Relaxed structures from a DFT study of CH2CCHC(CH2)OH adsorbed on Ni/Si-terminated NiSi(010) (axes b < a < c)

They can include metastable forms and reference structures, such as a clean host or a free molecule. Learned potentials proposed many of the starting structures, and made any amorphous part.

A slab (C5H6Ni40OSi40), relaxed in rev-vdW-DF2 with the first 32 atoms held:
92
Lattice="11.2008 0 0 -5.6004 10.3126 0 0 0 22.5" pbc="T T F"
Ni 1.742 0.04 6
Ni 7.342 0.04 6
Si -0.473 0.931 6
Si 5.128 0.931 6
Ni 1.058 2.618 6
Ni 6.659 2.618 6
Si 3.273 3.509 6
Si 8.873 3.509 6
Ni 1.742 5.196 6
Ni 7.343 5.196 6
Si -0.473 6.087 6
Si 5.128 6.087 6
Ni 1.058 7.774 6
Ni 6.659 7.774 6
Si -2.328 8.666 6
Si 3.273 8.666 6
Si 2.328 1.647 7.682
Si 7.928 1.647 7.682
Ni -1.058 2.538 7.682
Ni 4.542 2.538 7.682
Si 0.473 4.225 7.682
Si 6.073 4.225 7.682
Ni -1.742 5.117 7.682
Ni 3.858 5.117 7.682
Si -3.273 6.803 7.682
Si 2.328 6.803 7.682
Ni -1.058 7.695 7.682
Ni 4.542 7.695 7.682
Si 0.473 9.382 7.682
Si 6.073 9.382 7.682
Ni -1.742 10.273 7.682
Ni 3.858 10.273 7.682
Ni 1.777 0.041 9.349
Ni 7.33 0.045 9.339
Si -0.453 0.96 9.326
Si 8.857 3.508 9.334
Ni 7.356 5.206 9.341
Si 5.165 6.083 9.33
Si 3.228 8.664 9.304
Si 5.133 0.931 9.37
Ni 1.066 2.642 9.367
Ni 6.66 2.646 9.393
Si 3.276 3.526 9.356
Ni 1.729 5.202 9.393
Si -0.486 6.099 9.363
Ni 1.031 7.78 9.369
Ni 6.684 7.785 9.369
Si -2.289 8.656 9.386
Ni 4.516 7.696 10.929
Si 5.999 9.412 10.939
Ni 3.842 10.267 10.94
Si 2.419 1.645 10.987
Si 7.924 1.617 11.021
Ni -1.107 2.53 11.018
Ni 4.576 2.569 11.027
Ni -1.748 5.083 11.009
Ni 3.899 5.131 11.009
Si -3.25 6.777 11.043
Si 2.372 6.817 11.008
Si 0.399 4.232 11.058
Si 6.105 4.307 11.09
Ni -1.087 7.662 11.144
Si 0.482 9.349 11.067
Ni -1.682 10.257 11.097
Ni 6.591 7.86 12.417
Ni 1.693 0.081 12.453
Ni 1.079 2.596 12.463
Ni 6.68 2.685 12.535
Ni 1.747 5.23 12.504
Ni 7.379 0.061 12.584
Si -0.426 0.873 12.605
Si 3.18 3.489 12.628
Ni 1.119 7.772 12.567
Si 5.254 0.952 12.673
Si 8.802 3.437 12.718
Ni 7.374 5.32 12.727
Si 5.159 6.136 12.681
Si 3.245 8.625 12.661
Si -2.451 8.689 12.706
Si -0.41 6.069 12.751
C -1.626 5.312 14.034
H -0.382 3.535 14.298
C -1.427 3.864 14.328
C -2.014 8.344 14.595
C -2.753 5.909 14.683
H -0.955 8.066 14.69
C -2.935 7.274 14.951
H 9.274 3.516 15.243
H -2.243 9.262 15.151
H 7.824 5.237 15.291
H 6.469 6.996 15.557
O -4.043 7.694 15.59

A slab (C5H6Ni40OSi40), relaxed in rev-vdW-DF2 with the first 32 atoms held:
92
Lattice="11.2008 0 0 -5.6004 10.3126 0 0 0 22.5" pbc="T T F"
Ni 1.742 0.04 6
Ni 7.342 0.04 6
Si -0.473 0.931 6
Si 5.128 0.931 6
Ni 1.058 2.618 6
Ni 6.659 2.618 6
Si 3.273 3.509 6
Si 8.873 3.509 6
Ni 1.742 5.196 6
Ni 7.343 5.196 6
Si -0.473 6.087 6
Si 5.128 6.087 6
Ni 1.058 7.774 6
Ni 6.659 7.774 6
Si -2.328 8.666 6
Si 3.273 8.666 6
Si 2.328 1.647 7.682
Si 7.928 1.647 7.682
Ni -1.058 2.538 7.682
Ni 4.542 2.538 7.682
Si 0.473 4.225 7.682
Si 6.073 4.225 7.682
Ni -1.742 5.117 7.682
Ni 3.858 5.117 7.682
Si -3.273 6.803 7.682
Si 2.328 6.803 7.682
Ni -1.058 7.695 7.682
Ni 4.542 7.695 7.682
Si 0.473 9.382 7.682
Si 6.073 9.382 7.682
Ni -1.742 10.273 7.682
Ni 3.858 10.273 7.682
Ni 1.046 2.614 9.323
Ni 6.641 2.628 9.317
Si 3.248 3.52 9.332
Si 8.857 3.536 9.343
Ni 1.051 7.787 9.347
Ni 1.747 0.039 9.363
Ni 7.34 0.046 9.373
Si -0.483 0.924 9.35
Si 5.117 0.908 9.363
Ni 1.736 5.215 9.378
Ni 7.355 5.219 9.374
Si -0.479 6.084 9.364
Si 5.139 6.112 9.361
Ni 6.675 7.792 9.417
Si -2.314 8.68 9.359
Si 3.263 8.678 9.354
Si 2.33 1.634 11.019
Si 7.918 1.68 11
Ni -1.094 2.534 10.992
Ni 4.522 2.518 10.964
Si 0.442 4.175 10.984
Si 6.056 4.185 11.006
Ni 3.866 5.115 11.009
Si 2.351 6.856 11.046
Ni -1.05 7.676 11.015
Si 0.437 9.381 11.035
Si 6.018 9.437 11.025
Ni -1.705 5.109 11.115
Si -3.198 6.804 11.075
Ni 4.497 7.72 11.056
Ni -1.733 10.251 11.121
Ni 3.863 10.305 11.075
Ni 1.746 5.176 12.436
Ni 6.613 7.827 12.444
Ni 7.297 0.128 12.515
Ni 7.353 5.181 12.54
Ni 1.674 0.115 12.575
Ni 6.656 2.65 12.579
Ni 1.071 2.658 12.568
Si 3.232 3.448 12.638
Si 5.268 6.048 12.564
Ni 1.033 7.831 12.627
Si -0.453 0.985 12.737
Si 5.157 0.969 12.712
Si 8.813 3.432 12.709
Si -0.351 6 12.748
Si -2.477 8.658 12.718
Si 3.207 8.725 12.716
C -0.428 7.296 14.146
C -1.712 8.037 14.378
C 3.286 8.259 14.623
C 2.091 7.375 14.655
C 0.758 7.891 14.669
H 1.561 5.523 14.798
O 2.386 6.066 14.844
H -2.477 7.374 14.814
H 4.194 7.755 14.974
H -1.579 8.89 15.066
H 0.667 8.913 15.062
H 3.121 9.192 15.184

A slab (C5H6Ni40OSi40), relaxed in rev-vdW-DF2 with the first 32 atoms held:
92
Lattice="11.2008 0 0 -5.6004 10.3126 0 0 0 22.5" pbc="T T F"
Ni 1.742 0.04 6
Ni 7.342 0.04 6
Si -0.473 0.931 6
Si 5.128 0.931 6
Ni 1.058 2.618 6
Ni 6.659 2.618 6
Si 3.273 3.509 6
Si 8.873 3.509 6
Ni 1.742 5.196 6
Ni 7.343 5.196 6
Si -0.473 6.087 6
Si 5.128 6.087 6
Ni 1.058 7.774 6
Ni 6.659 7.774 6
Si -2.328 8.666 6
Si 3.273 8.666 6
Si 2.328 1.647 7.682
Si 7.928 1.647 7.682
Ni -1.058 2.538 7.682
Ni 4.542 2.538 7.682
Si 0.473 4.225 7.682
Si 6.073 4.225 7.682
Ni -1.742 5.117 7.682
Ni 3.858 5.117 7.682
Si -3.273 6.803 7.682
Si 2.328 6.803 7.682
Ni -1.058 7.695 7.682
Ni 4.542 7.695 7.682
Si 0.473 9.382 7.682
Si 6.073 9.382 7.682
Ni -1.742 10.273 7.682
Ni 3.858 10.273 7.682
Si -0.42 0.938 9.299
Ni 1.073 2.642 9.343
Si 8.856 3.536 9.326
Si 5.148 6.093 9.34
Si 3.247 8.665 9.329
Ni 1.771 0.042 9.352
Ni 7.318 0.047 9.374
Si 5.106 0.94 9.36
Ni 6.633 2.626 9.351
Si 3.281 3.503 9.375
Ni 1.741 5.208 9.389
Ni 7.343 5.212 9.363
Si -0.477 6.107 9.361
Ni 1.043 7.789 9.367
Ni 6.686 7.781 9.392
Si -2.307 8.655 9.378
Ni -1.055 2.538 10.934
Ni 3.88 10.287 10.911
Si 2.326 1.637 11.044
Si 7.98 1.673 10.964
Si 0.442 4.225 11.037
Si 6.022 4.201 11.014
Ni -1.714 5.11 11.041
Ni 3.872 5.121 11.013
Si 2.384 6.842 11.018
Ni 4.553 7.698 10.989
Si 6.028 9.405 10.991
Ni 4.5 2.51 11.118
Si -3.227 6.797 11.081
Ni -1.082 7.691 11.12
Si 0.42 9.387 11.052
Ni -1.74 10.273 11.055
Ni 1.627 0.09 12.534
Ni 7.417 0.088 12.452
Ni 6.696 2.631 12.514
Ni 7.326 5.174 12.517
Ni 1.75 5.269 12.495
Ni 6.666 7.845 12.541
Ni 1.013 2.642 12.554
Si 8.812 3.438 12.613
Si 5.236 6.077 12.628
Ni 1.151 7.865 12.557
Si 5.26 0.9 12.717
Si 10.687 0.925 12.668
Si 3.144 3.523 12.673
Si -0.363 6.114 12.681
Si 3.301 8.706 12.669
Si -2.396 8.747 12.761
H 3.421 0.855 14.32
H -2.255 6.393 14.325
C -1.32 9.184 14.298
C 4.396 0.335 14.394
C -1.205 6.089 14.47
H -1.145 5.069 14.871
C -0.506 8.425 15.143
H 4.964 0.694 15.267
C -0.433 7.033 15.251
H 0.142 8.985 15.834
O 0.453 6.466 16.091
H 1.051 7.149 16.454

A slab (C5H6Ni40OSi40), relaxed in rev-vdW-DF2 with the first 32 atoms held:
92
Lattice="11.2008 0 0 -5.6004 10.3126 0 0 0 22.5" pbc="T T F"
Ni 1.742 0.04 6
Ni 7.342 0.04 6
Si -0.473 0.931 6
Si 5.128 0.931 6
Ni 1.058 2.618 6
Ni 6.659 2.618 6
Si 3.273 3.509 6
Si 8.873 3.509 6
Ni 1.742 5.196 6
Ni 7.343 5.196 6
Si -0.473 6.087 6
Si 5.128 6.087 6
Ni 1.058 7.774 6
Ni 6.659 7.774 6
Si -2.328 8.666 6
Si 3.273 8.666 6
Si 2.328 1.647 7.682
Si 7.928 1.647 7.682
Ni -1.058 2.538 7.682
Ni 4.542 2.538 7.682
Si 0.473 4.225 7.682
Si 6.073 4.225 7.682
Ni -1.742 5.117 7.682
Ni 3.858 5.117 7.682
Si -3.273 6.803 7.682
Si 2.328 6.803 7.682
Ni -1.058 7.695 7.682
Ni 4.542 7.695 7.682
Si 0.473 9.382 7.682
Si 6.073 9.382 7.682
Ni -1.742 10.273 7.682
Ni 3.858 10.273 7.682
Si 5.147 0.936 9.341
Si 3.246 3.509 9.329
Si 5.181 6.095 9.297
Ni 6.673 7.798 9.341
Si 3.256 8.693 9.325
Ni 1.742 0.051 9.388
Ni 7.343 0.055 9.363
Si -0.476 0.951 9.36
Ni 1.044 2.634 9.368
Ni 6.686 2.624 9.392
Si 8.893 3.5 9.377
Ni 1.717 5.204 9.374
Ni 7.371 5.199 9.352
Si -0.496 6.098 9.361
Ni 1.032 7.782 9.35
Si -2.319 8.659 9.375
Ni 3.88 5.133 10.909
Ni 4.545 7.694 10.932
Si 2.385 1.683 11.018
Ni 4.553 2.542 10.989
Si 6.027 4.25 10.991
Si -3.277 6.796 11.046
Si 2.379 6.832 10.963
Si 0.421 9.354 11.014
Si 6.044 9.379 11.037
Ni -1.73 10.275 11.015
Ni 3.887 10.267 11.039
Si 7.975 1.641 11.081
Ni -1.082 2.539 11.117
Si 0.417 4.236 11.052
Ni -1.742 5.119 11.056
Ni -1.103 7.666 11.121
Ni 7.327 0.016 12.514
Ni 1.75 0.11 12.499
Ni 6.665 2.689 12.54
Ni 1.815 5.247 12.451
Ni 7.225 5.248 12.535
Ni 1.095 7.786 12.516
Si 5.239 0.919 12.625
Ni 1.153 2.711 12.551
Ni 6.61 7.8 12.56
Si 3.213 8.592 12.614
Si -0.358 0.964 12.669
Si 3.3 3.554 12.663
Si -0.345 6.055 12.724
Si 5.084 6.083 12.669
Si -2.457 8.678 12.68
Si 8.803 3.594 12.761
H 8.933 1.259 14.28
C -1.337 4.026 14.312
H -2.186 6.015 14.32
C 9.978 0.944 14.448
C -1.212 5.491 14.397
H 4.39 10.225 14.833
C -0.548 3.269 15.178
C -0.473 1.875 15.265
H -0.646 5.847 15.273
H 0.1 3.804 15.881
H 0.458 0.43 16.1
O 0.435 1.405 16.142

A slab (C5H6Ni40OSi40), relaxed in rev-vdW-DF2 with the first 32 atoms held:
92
Lattice="11.2008 0 0 -5.6004 10.3126 0 0 0 22.5" pbc="T T F"
Ni 1.742 0.04 6
Ni 7.342 0.04 6
Si -0.473 0.931 6
Si 5.128 0.931 6
Ni 1.058 2.618 6
Ni 6.659 2.618 6
Si 3.273 3.509 6
Si 8.873 3.509 6
Ni 1.742 5.196 6
Ni 7.343 5.196 6
Si -0.473 6.087 6
Si 5.128 6.087 6
Ni 1.058 7.774 6
Ni 6.659 7.774 6
Si -2.328 8.666 6
Si 3.273 8.666 6
Si 2.328 1.647 7.682
Si 7.928 1.647 7.682
Ni -1.058 2.538 7.682
Ni 4.542 2.538 7.682
Si 0.473 4.225 7.682
Si 6.073 4.225 7.682
Ni -1.742 5.117 7.682
Ni 3.858 5.117 7.682
Si -3.273 6.803 7.682
Si 2.328 6.803 7.682
Ni -1.058 7.695 7.682
Ni 4.542 7.695 7.682
Si 0.473 9.382 7.682
Si 6.073 9.382 7.682
Ni -1.742 10.273 7.682
Ni 3.858 10.273 7.682
Si 3.229 3.497 9.331
Si 8.872 3.523 9.341
Si 5.143 6.123 9.324
Ni 1.05 7.784 9.329
Si -2.345 8.69 9.329
Ni 1.737 0.062 9.37
Ni 7.348 0.059 9.371
Si -0.461 0.915 9.35
Si 5.129 0.934 9.364
Ni 1.051 2.619 9.353
Ni 6.674 2.628 9.401
Ni 1.732 5.203 9.36
Ni 7.356 5.2 9.353
Si -0.463 6.056 9.357
Ni 6.664 7.802 9.355
Si 3.267 8.687 9.351
Ni 3.836 5.161 10.94
Ni -1.058 7.678 10.947
Ni -1.038 2.541 10.98
Ni 4.496 2.546 10.985
Si 5.996 4.268 10.985
Si -3.238 6.758 11.004
Si 2.314 6.84 11.021
Ni 4.52 7.715 11.022
Si 0.457 9.361 11.013
Si 2.309 1.629 11.111
Si 7.996 1.666 11.075
Si 0.506 4.199 11.087
Ni -1.691 5.084 11.113
Si 6.108 9.375 11.089
Ni -1.755 10.267 11.059
Ni 3.891 10.279 11.074
Ni 7.334 0.071 12.543
Ni 6.605 2.695 12.463
Ni 7.272 5.228 12.54
Ni 6.668 7.724 12.531
Si -0.36 0.932 12.605
Si 5.234 0.926 12.594
Si 3.286 3.621 12.636
Ni 1.753 5.294 12.586
Ni 1.044 7.834 12.589
Si -2.387 8.542 12.611
Ni 1.145 2.69 12.727
Si 8.761 3.505 12.716
Si 5.121 6.042 12.682
Si -0.411 6.125 12.692
Si 3.18 8.64 12.678
Ni -3.838 10.307 12.78
C -0.398 2.064 14.104
C -1.571 2.966 14.351
C 0.829 2.239 14.766
C 1.85 1.199 14.889
H 3.286 2.48 14.918
H -1.275 3.867 14.919
C -4.024 10.136 14.871
H 8.865 2.44 14.95
H -5.052 9.82 15.059
O 3.1 1.574 15.265
H -3.246 9.479 15.26
H 0.957 3.098 15.438
